Simulation summary

According to r2SCAN+rVV10, a gain peak (mostly the Si-H stretch of SiH bonded to three Si; the lower in wavenumber of 2 such) in the infrared difference spectrum (after less before, reacting groups only, field normal to the surface, 20 cm-1 line width) of the step H2O(g) → OH* + H* (at two bonded surface atoms (bare Si and bare Si)) on Si(110) surface with all other sites capped by H (computational cell 1.3 nm² in area) (remark: not checked against measurements; the product may have lower forms) has an infrared intensity gained (per cell, as that of one line of the same height) of 18 km/mol.
According to r2SCAN+rVV10, a gain peak (mostly the Mo-H stretch of MoH bonded to three Cl and O) in the infrared difference spectrum (after less before, reacting groups only, field normal to the surface, 20 cm-1 line width) of the step O-MoCl4* + SiH4 → O-MoHCl3* + SiH3Cl (earlier: MoCl5 binds at O-H and loses Cl as HCl) on low-cristobalite SiO$_{2}$(101) (single-silanol coverage: 4.9 nm⁻²) (computational cell 1.6 nm² in area) (remark: not checked against measurements; noisy force constants; the product may have lower forms) has an infrared intensity gained (per cell, as that of one line of the same height) of 4.9 km/mol.
At the r2SCAN+rVV10 level, a gain peak (mostly the O-H stretch of weakly hydrogen-bonded OH bonded to two Al; the lower in wavenumber of 2 such) in the infrared difference spectrum (after less before, reacting groups only, field normal to the surface, 20 cm-1 line width) of the step Ru(chd)(CO)3 → Ru(chd)(CO)2* + CO (chd = 1,3-cyclohexadiene) on hydroxylated (0001) surface of α-Al$_{2}$O$_{3}$ at a bridging OH coverage of 15.3 nm⁻² (computational cell 1.4 nm² in area) (remark: not checked against measurements; the product may have lower forms) shows an infrared intensity gained (per cell, as that of one line of the same height) of 100 km/mol.
At the r2SCAN+rVV10 level, a gain peak (mostly the C-O stretch of O bonded to C and Ru) in the infrared difference spectrum (after less before, reacting groups only, field normal to the surface, 20 cm-1 line width) of the step Cu(acac)2 → Cu(acac)* + acac* on adsorbate-free Ru(0001) (computational cell 1.0 nm² in area) (remark: not checked against measurements; the product may have lower forms) shows an infrared intensity gained (per cell, as that of one line of the same height) of 2.6 km/mol.
At the r2SCAN+rVV10 level, a gain peak (mostly the Mo-O stretch of O bonded to Mo) in the infrared difference spectrum (after less before, reacting groups only, field normal to the surface, 20 cm-1 line width) of the step O-H* + O-MoO2Cl* → (O)2MoO2* + HCl (earlier: MoO2Cl2 binds at O-H and loses Cl as HCl) on hydroxylated ($\bar{1}$11) surface of monoclinic HfO$_{2}$ with 2.3 terminal OH/nm² and 2.3 bridging OH/nm² (computational cell 1.3 nm² in area) (remark: not checked against measurements; other bonds also changed, which the equation doesn't show; the product may have lower forms) shows an infrared intensity gained (per cell, as that of one line of the same height) of 150 km/mol.
At the r2SCAN+rVV10 level, a gain peak (mostly the twist of NH2 bonded to two Si) in the infrared difference spectrum (after less before, reacting groups only, field normal to the surface, 20 cm-1 line width) of the step N-MoF5* + N2H4 → N-MoF4(NHNH2)* + HF (earlier: MoF6 binds at N-H and loses F as HF; one surface proton had also moved) on NH$_{2}$/NH-terminated β-Si$_{3}$N$_{4}$(0001) (6.0 NH$_{2}$ nm⁻², 6.0 NH nm⁻²) (computational cell 1.5 nm² in area) (remark: not checked against measurements; the product may have lower forms) shows an infrared intensity gained (per cell, as that of one line of the same height) of 43 km/mol.
According to r2SCAN+rVV10, a gain peak (mostly the S-H stretch of weakly hydrogen-bonded SH bonded to Ge) in the infrared difference spectrum (after less before, reacting groups only, field normal to the surface, 20 cm-1 line width) of the step S-H* + Hf(NMe2)4 → S-Hf(NMe2)3* + HNMe2 on Ge(100)-(2×1) with coadsorbed SH and H (one pair per dimer, all SH along one edge of the dimer row) (computational cell 1.3 nm² in area) (remark: not checked against measurements; the product may have lower forms) has an infrared intensity gained (per cell, as that of one line of the same height) of 3.3 km/mol.
At the r2SCAN+rVV10 level, a gain peak (mostly the wag of CH2 bonded to C and S) in the infrared difference spectrum (after less before, reacting groups only, field normal to the surface, 20 cm-1 line width) of the step EtSH → SEt* + H* (EtSH dissociates at a bond to H) on adsorbate-free Cu(111) (computational cell 0.9 nm² in area) (remark: not checked against measurements; the product may have lower forms) shows an infrared intensity gained (per cell, as that of one line of the same height) of 11 km/mol.
At the r2SCAN+rVV10 level, a gain peak (mostly the umbrella of CH3 bonded to Al) in the infrared difference spectrum (after less before, reacting groups only, field normal to the surface, 20 cm-1 line width) of the step SiMe3* → SiMe2* + Me* (earlier: SiMe3(NMe2) dissociates at its bond to NMe2) on adsorbate-free Al(111) (computational cell 1.1 nm² in area) (remark: not checked against measurements; the product may have lower forms) shows an infrared intensity gained (per cell, as that of one line of the same height) of 3.7 km/mol.
According to r2SCAN+rVV10, a gain peak (mostly the symmetric C-H stretch of CH3 bonded to N) in the infrared difference spectrum (after less before, reacting groups only, field normal to the surface, 20 cm-1 line width) of the step NMe2* → MeN=CH2* + H* (earlier: NMe2 is adsorbed alone) on adsorbate-free Mo(110) (computational cell 1.1 nm² in area) (remark: not checked against measurements; the product may have lower forms) has an infrared intensity gained (per cell, as that of one line of the same height) of 1.8 km/mol.
According to r2SCAN+rVV10, a gain peak (mostly the umbrella of CH3 bonded to Si) in the infrared difference spectrum (after less before, reacting groups only, field normal to the surface, 20 cm-1 line width) of the step O-H* + SiMe3(NMe2) → O-SiMe3* + HNMe2 on hydroxylated hexagonal La2O3(0001), with 10.0 OH per nm² (1.2 nm² cell) (remark: not checked against measurements; one of several forms of this termination; the product may have lower forms) has an infrared intensity gained (per cell, as that of one line of the same height) of 18 km/mol.
At the r2SCAN+rVV10 level, a gain peak (mostly the O-H stretch of weakly hydrogen-bonded OH bonded to three In) in the infrared difference spectrum (after less before, reacting groups only, field normal to the surface, 20 cm-1 line width) of the step O-H* + HfCl4 → O-HfCl3* + HCl on hydroxylated cubic bixbyite In$_{2}$O$_{3}$(111) at a bridging OH coverage of 3.4 per nm² (computational cell 1.8 nm² in area) (remark: not checked against measurements; the product may have lower forms) shows an infrared intensity gained (per cell, as that of one line of the same height) of 87 km/mol.